Simulation summary

Within GLLB-SC, Ge2STe in R3m (+1% biaxial strain in the (0001) plane, other dimensions held) is found to have an electron band mass of 0.32 m_0.
Within r2SCAN, NbTa2C3 in I4/mmm is found to have a lowest optical phonon frequency at Γ (imaginary shown as negative) of 137.2 1/cm.
TiSiC2 in P-4m2, no. 115 (-2% equibiaxial strain in (110)) was studied in PBEsol on HSE06 bands with spin–orbit coupling (remark: doubtful), where its directionally averaged hole mobility at 300 K equals 127.3 cm² V⁻¹ s⁻¹, its hole mobility at 300 K averaged over directions in the strained plane equals 132.7 cm² V⁻¹ s⁻¹ and its out-of-plane hole mobility at 300 K (normal to the strain plane) equals 116.5 cm² V⁻¹ s⁻¹.
LiF (P = 15 GPa) was studied in PBE0, where its theoretical smallest valence-to-conduction band gap at the same k-point equals 13.90 eV. Measurements on LiF (NaCl structure, Fm-3m) at ambient pressure find a band gap of 13.6 eV.